First-principles data

| compound | symmetry | system | functional | remark | result |
|---|---|---|---|---|---|
| trigonal HfS3SnTe | P3m1 | constrained to the TiSnS3Te lattice | HSE06+D3(BJ) | - | D(E) averaged from about 0.2 eV below to about 0.2 eV above EF 0.231 states/eV per atom |
| wolframite-type nickel molybdate | P2/c | -2.4% uniaxial strain parallel to [100] | DFT (PBEsol) | not the ground state | volume per atom 10.1 Å³ per atom |
| tetragonal Cs2I4Se | I4/mmm | ε_biax = -3% in the (001) plane | DFT (PBEsol) | - | static dielectric constant 7.7 |
| orthorhombic tungsten trioxide | Pbcn | at p = 3 GPa | DFT (PBEsol) | - | lowest zone-centre optic mode frequency (negative when imaginary) -48.45 cm⁻¹ |
| Mo3Cu | Pm-3n | - | hybrid DFT (HSE06) | - | theoretical bandgap energy 0.00 eV |
| zincblende magnesium selenide | F-43m | - | DFT (r2SCAN) | - | static dielectric constant 6.7 |
| cubic GeN8Si5 | F-43m | +0.8% uniaxial strain parallel to [111] | DFT (PBEsol) | - | volume per atom 8.6 Å³ per atom |
| hexagonal AlB2N3 | P6_3mc | at p = 12 GPa | DFT (r2SCAN) | - | lattice parameter a 2.711 angstrom; cell parameter along the c axis 13.45 angstrom; density ρ 3.516 g/cc; ⟨dNN⟩ 1.581 angstrom; shortest Al nearest-neighbour distance 1.743 angstrom; longest Al bond length in the first coordination shell 1.858 angstrom |
| tetragonal RaTe3 | P-42_1m | - | mBEEF | - | volume per atom 39.1 Å³ per atom |
| V5Ni | Cmmm | at 3 GPa | DFT (r2SCAN) | without LO-TO splitting | highest Γ-point phonon frequency 313 cm⁻¹ |
| orthorhombic AlCl2GaO2 | Pmm2 | - | r2SCAN+rVV10 | - | electron effective mass 0.44 m_0 |
| Au4CuGa | Cmmm | - | SCAN | doubtful: it includes the strain energy of another functional's geometry | formation enthalpy -0.11 eV/atom |
| SrCu2O3 | Pmmn | -1.5% uniaxial strain along [001] | DFT (PBEsol) | - | lattice parameter a 3.914 angstrom; b 11.45 angstrom; cell parameter along the c axis 3.441 angstrom; density ρ 5.660 g/cc; ⟨dNN⟩ 2.004 angstrom; shortest Sr nearest-neighbour distance 2.600 angstrom |
| monoclinic AlAs2In3Sb2 | C2 | at p = 0.5 GPa | DD-r2SCANH+SOC | - | theoretical Eg^dir 0.756 eV |
| PtN2O2 | R-3m | +3% biaxial strain in the (0001) plane | r2SCAN+D3(BJ) | - | theoretical bandgap energy 1.56 eV |
| trigonal AsIn6P4Sb | P3m1 | - | HISS | - | theoretical Eg^dir 0.458 eV; directionally averaged hole effective mass (harmonic mean) 0.198 m_0 |